Calculated properties

compound & case & functional & anion ΔE$_{relax}$ (neutral geometry → loosely bound fragments) [eV] \\
\hline
gaseous GeCl2(CO) & name: carbonyldichlorogermanium & ωB97M-V//ωB97X-D3(BJ) & -0.86 \\